Calculated properties

- Rh(acac)(CO)2 adsorbed on Rh(111) precovered with 6.4 CH3 per nm², 1.57 nm² cell, acac: acetylacetonate: rev-vdW-DF2 shortest Rh(adsorbate)–Rh(surface) bond length 2.70 Å, shortest C–Rh bond length between adsorbate and surface 1.92 Å, longest carbon-carbon bond length in the adsorbate 1.51 Å, length of the Rh–O bond in the adsorbed state 2.07 Å, d$_{max}$(C-O) within the adsorbate 1.28 Å, d$_{max}$(Rh-C) within the adsorbate 2.04 Å